Calculated properties

Within HSE06 hybrid DFT, Vac_Sc⁰ in Ga₅PtSc₃ in P6̄2m (supercell size: 27 atoms, reference: pure elements) (remark: doubtful: it includes the strain energy of another functional's geometry) is found to have a formation energy of 3.53 eV.